Simulation summary

| compound | space group | case | theory | result |
|---|---|---|---|---|
| Cu2CdSiSe2S2 | Fmm2 | electrons | r2SCAN + SOC | Seebeck coefficient S at T = 300 K and doping concentration 1e+18 cm⁻³ -274 μV K⁻¹; Seebeck coefficient S at T = 300 K and doping concentration 1e+19 cm⁻³ -108 μV K⁻¹; Seebeck coefficient S at T = 300 K and doping concentration 1e+20 cm⁻³ -31 μV K⁻¹ |
| ilmenite-type NbLiO3 | R-3, rhombohedral | free holes | r2SCAN + SOC | Seebeck coefficient S at T = 300 K and doping concentration 1e+18 cm⁻³ 753 μV K⁻¹; Seebeck coefficient S at T = 300 K and doping concentration 1e+19 cm⁻³ 555 μV K⁻¹; Seebeck coefficient S at T = 300 K and doping concentration 1e+20 cm⁻³ 358 μV K⁻¹; Seebeck coefficient S at T = 300 K and doping concentration 1e+21 cm⁻³ 170 μV K⁻¹ |